organosilicate glass (SiCOH) with CH3/Si = 2/3 (Si27C18O45H54 model), reaction Si-O + NH3 → Si-NH2 + H-O of one molecule with one Si-O bond, attack at the Si of one SiO4 unit, 1.61 Å bond taken as typical, leaving O shared by 2 Si with a bridging angle of 139° | transition-state theory on r²SCAN+rVV10 (remark: not checked against measurements; the glass is a bond-switching model; no tunnelling or back reaction) | log10 of the prefactor in s⁻¹ (including the zero-point term, 900 °C): 11.6
hydrogenated amorphous silicon carbonitride (SiCN:H) with 39% H (modelled as Si36N22C28H54), reaction Si-C + H2 → Si-H + H-C of one molecule with one Si-C bond, at one 1.95 Å bond picked for a low transition state, with the attacked Si bonded to 2 N and 2 C, and the leaving C to 1 H and 3 Si at angles of 85°, 108° and 122° to the bond | transition-state theory on r²SCAN+rVV10 (remark: not checked against measurements; the glass is a bond-switching model; no tunnelling or back reaction) | log10 of the prefactor in s⁻¹ (including the zero-point term, 25 °C): 10.6 | log10 of the rate constant in s⁻¹ (once the molecule is beside the bond, 400 °C): -4.1 | log10 of the rate per bond in s⁻¹ (in equilibrium with the gas at 1 bar, 400 °C): -7.0 | log10 of the prefactor in s⁻¹ (including the zero-point term, 400 °C): 10.6 | log10 of the rate constant in s⁻¹ (once the molecule is beside the bond, 900 °C): 2.1 | log10 of the rate per bond in s⁻¹ (in equilibrium with the gas at 1 bar, 900 °C): -0.8